DFT results

Calculations on substitutional Ni on Al sites at the NiAl(110)/TaN(0001) interface (WC-type TaN, Ta-terminated) (1 antisite/1.51 nm², 13:20 surface-cell match, twist angle 16.1°, strain in TaN of 1.5% and -0.6%) with DFT-r2SCAN (remark: not checked against measurements; an idealized interface, with no sites tried inside the TaN; the host has moments that may be an artifact; the conductor would break within itself first) yield a surface segregation energy E_seg^surf relative to the antisite in bulk NiAl, antisite on the NiAl fracture surface (negative if bound) of 0.03 eV.